Simulation summary

formula, space group, case, method, remark, result
Ca1 Rh2 Y1 Zn1, "Imm2, no. 44", T = 300 K, r²SCAN, "metallic, and in good metals electrons carry most of the heat; the lattice part leaves out scattering by electrons, so may be too high", κph ∥ a 3.9 W/m·K; b-direction phonon thermal conductivity kph 3.1 W/m·K; κph ∥ c 3.0 W/m·K
O2 S1 Yb2, "P3̄m1, no. 164", T = 300 K, r²SCAN, -, κL 15 W/m·K; kL (no isotope scattering) 15 W/m·K; κL at 100 nm grain size 8.3 W/m·K; lattice heat diffusivity 6.5 mm²/s; CV 2.27 MJ/(m³ K); heat-capacity-weighted anharmonic linewidth (% of frequency) 1.1
stannite Cu₂CdGeSe₄, -, T = 300 K, r²SCAN, -, κL 4.0 W/m·K; kL (no isotope scattering) 4.0 W/m·K; κL at 100 nm grain size 1.9 W/m·K; lattice heat diffusivity 2.3 mm²/s; CV 1.71 MJ/(m³ K); heat-capacity-weighted anharmonic linewidth (% of frequency) 4.0
InGeF7, P21, at 300 K, r²SCAN, -, κph ∥ a 1.8 W/m·K; b-direction phonon thermal conductivity kph 2.9 W/m·K; κph ∥ c 1.5 W/m·K
Al1 La1 O3, "Cmcm, no. 63", T = 600 K, r²SCAN, -, κL 2.2 W/m·K; kL (no isotope scattering) 2.2 W/m·K; κL at 100 nm grain size 1.8 W/m·K; lattice heat diffusivity 0.87 mm²/s; CV 2.55 MJ/(m³ K); heat-capacity-weighted anharmonic linewidth (% of frequency) 5.2
O6 W1 Y2, "P2₁2₁2₁, no. 19", T = 600 K, r²SCAN, -, κL 2.0 W/m·K; kL (no isotope scattering) 2.0 W/m·K; κL at 100 nm grain size 1.7 W/m·K; lattice heat diffusivity 0.68 mm²/s; CV 2.95 MJ/(m³ K); heat-capacity-weighted anharmonic linewidth (% of frequency) 5.3
Al2 Ba1 O8 Ti2, "P3̄, no. 147", T = 600 K, r²SCAN, -, κph ∥ a 2.4 W/m·K; b-direction phonon thermal conductivity kph 2.4 W/m·K; κph ∥ c 1.4 W/m·K
Ca2 N2 Pt1, "I4/mmm, no. 139", T = 600 K, r²SCAN, -, κL 4.6 W/m·K; kL (no isotope scattering) 4.6 W/m·K; κL at 100 nm grain size 3.1 W/m·K; lattice heat diffusivity 1.9 mm²/s; CV 2.45 MJ/(m³ K); heat-capacity-weighted anharmonic linewidth (% of frequency) 3.0
Ga1 N1, -, T = 600 K, r²SCAN, -, κph ∥ a 100 W/m·K; b-direction phonon thermal conductivity kph 100 W/m·K; κph ∥ c 100 W/m·K
Rh1 S1 Sb1, "Pca2₁, no. 29", T = 300 K, r²SCAN, -, κL 19 W/m·K; kL (no isotope scattering) 19 W/m·K; κL at 100 nm grain size 8.6 W/m·K; lattice heat diffusivity 9.4 mm²/s; CV 2.02 MJ/(m³ K); heat-capacity-weighted anharmonic linewidth (% of frequency) 0.31
spinel CuInSnS₄, "Imma, no. 74", T = 300 K, r²SCAN, -, κph ∥ a 4.5 W/m·K; b-direction phonon thermal conductivity kph 3.2 W/m·K; κph ∥ c 4.1 W/m·K
K1 O2 Pr1, "R3̄m, no. 166", T = 300 K, r²SCAN, -, κph ∥ a 7.4 W/m·K; b-direction phonon thermal conductivity kph 7.4 W/m·K; κph ∥ c 2.9 W/m·K
SrCa3Si2, Pmc21, at 300 K, r²SCAN, -, κL 1.7 W/m·K; kL (no isotope scattering) 1.7 W/m·K; κL at 100 nm grain size 1.3 W/m·K; lattice heat diffusivity 1.3 mm²/s; CV 1.35 MJ/(m³ K); heat-capacity-weighted anharmonic linewidth (% of frequency) 2.1
MgCdSe2, R3m, at 300 K, r2SCAN+rVV10, -, κph ∥ a 8.0 W/m·K; b-direction phonon thermal conductivity kph 8.0 W/m·K; κph ∥ c 6.3 W/m·K
Au3 P11, "Cm, no. 8", T = 300 K, r²SCAN, -, κL 0.74 W/m·K; kL (no isotope scattering) 0.74 W/m·K; κL at 100 nm grain size 0.68 W/m·K; lattice heat diffusivity 0.41 mm²/s; CV 1.80 MJ/(m³ K); heat-capacity-weighted anharmonic linewidth (% of frequency) 3.9
S1 Zn1, "P3m1, no. 156", T = 600 K, r²SCAN, -, κph ∥ a 14 W/m·K; b-direction phonon thermal conductivity kph 14 W/m·K; κph ∥ c 13 W/m·K
Al2 O12 Si4, "P1̄, no. 2", T = 300 K, r2SCAN+rVV10, -, κph ∥ a 27 W/m·K; b-direction phonon thermal conductivity kph 28 W/m·K; κph ∥ c 3.1 W/m·K
Cu3ScO6, Cmmm, at 300 K, r²SCAN, -, κph ∥ a 11 W/m·K; b-direction phonon thermal conductivity kph 11 W/m·K; κph ∥ c 12 W/m·K
Ga1 In1 N2, "I4̄2d, no. 122", T = 600 K, r²SCAN, -, κL 27 W/m·K; kL (no isotope scattering) 27 W/m·K; κL at 100 nm grain size 14 W/m·K; lattice heat diffusivity 9.4 mm²/s; CV 2.86 MJ/(m³ K); heat-capacity-weighted anharmonic linewidth (% of frequency) 0.67
As1 Cu1 Sr1, "P6₃/mmc, no. 194", T = 300 K, r²SCAN, -, κph ∥ a 6.0 W/m·K; b-direction phonon thermal conductivity kph 6.0 W/m·K; κph ∥ c 4.2 W/m·K
Fe1 La2 O7 Sb1, "Imma, no. 74", T = 300 K, r2SCAN+U, -, κL 2.8 W/m·K; kL (no isotope scattering) 2.8 W/m·K; κL at 100 nm grain size 2.2 W/m·K; lattice heat diffusivity 1.1 mm²/s; CV 2.46 MJ/(m³ K); heat-capacity-weighted anharmonic linewidth (% of frequency) 3.7
Co1 Mn2 Sn1, "Imm2, no. 44", T = 300 K, r²SCAN, "metallic, and in good metals electrons carry most of the heat; the lattice part leaves out scattering by electrons, so may be too high", κL 3.9 W/m·K; kL (no isotope scattering) 3.9 W/m·K; κL at 100 nm grain size 3.3 W/m·K; lattice heat diffusivity 1.5 mm²/s; CV 2.60 MJ/(m³ K); heat-capacity-weighted anharmonic linewidth (% of frequency) 2.2
Cu1 F2 O2 Sr2, "I4/mmm, no. 139", T = 600 K, r²SCAN, -, κph ∥ a 4.0 W/m·K; b-direction phonon thermal conductivity kph 4.0 W/m·K; κph ∥ c 2.4 W/m·K
Sr2FeNbO6, P21/c, at 300 K, r2SCAN+U, -, κph ∥ a 3.1 W/m·K; b-direction phonon thermal conductivity kph 3.4 W/m·K; κph ∥ c 2.9 W/m·K
Na5 O5 Ta1, "C2/c, no. 15", T = 600 K, r²SCAN, -, κph ∥ a 2.0 W/m·K; b-direction phonon thermal conductivity kph 1.6 W/m·K; κph ∥ c 1.8 W/m·K
Ag1 Ba1 S1 Te2 Y1, "Cmcm, no. 63", T = 600 K, r2SCAN+rVV10, -, κL 0.98 W/m·K; kL (no isotope scattering) 0.98 W/m·K; κL at 100 nm grain size 0.80 W/m·K; lattice heat diffusivity 0.69 mm²/s; CV 1.42 MJ/(m³ K); heat-capacity-weighted anharmonic linewidth (% of frequency) 6.2
O8 P1 V1 Y2, "I4̄m2, no. 119", T = 600 K, r²SCAN, -, κph ∥ a 4.0 W/m·K; b-direction phonon thermal conductivity kph 4.0 W/m·K; κph ∥ c 5.7 W/m·K
BaMnTeO6, P312, at 300 K, r2SCAN+U, -, κph ∥ a 9.8 W/m·K; b-direction phonon thermal conductivity kph 9.8 W/m·K; κph ∥ c 4.7 W/m·K
Ba1 Ni2 O8 V2, "R3̄, no. 148", T = 600 K, r2SCAN+U, -, κph ∥ a 2.4 W/m·K; b-direction phonon thermal conductivity kph 2.4 W/m·K; κph ∥ c 1.2 W/m·K
FeIn2O4, I41/amd, at 600 K, r2SCAN+U, -, κL 4.9 W/m·K; kL (no isotope scattering) 4.9 W/m·K; κL at 100 nm grain size 3.2 W/m·K; lattice heat diffusivity 1.6 mm²/s; CV 3.01 MJ/(m³ K); heat-capacity-weighted anharmonic linewidth (% of frequency) 4.7
C3 Ca3 Se1, "P1, no. 1", T = 600 K, r²SCAN, -, κph ∥ a 1.6 W/m·K; b-direction phonon thermal conductivity kph 1.6 W/m·K; κph ∥ c 1.7 W/m·K
triclinic WO₃, "P1̄, no. 2", T = 300 K, r²SCAN, -, κL 6.9 W/m·K; kL (no isotope scattering) 6.9 W/m·K; κL at 100 nm grain size 5.8 W/m·K; lattice heat diffusivity 3.1 mm²/s; CV 2.25 MJ/(m³ K); heat-capacity-weighted anharmonic linewidth (% of frequency) 1.8